{"formula": "Zr₂TiSn₂Se₁₀", "sg": "P3m1", "case": "[11̄00] axis strained by -2.4%, remaining dimensions unchanged", "xc": "HSE06+D3", "mean nearest-neighbor separation [Å]": 2.637, "minimum first-shell distance around Ti [Å]": 2.563, "longest Ti bond length in the first coordination shell [Å]": 2.587}
{"formula": "CuCrO2", "sg": "P63/mmc", "case": "+0.75% biaxial strain in the (0001) plane", "xc": "DFT-r2SCAN", "net magnetization [μB per atom]": 0.75}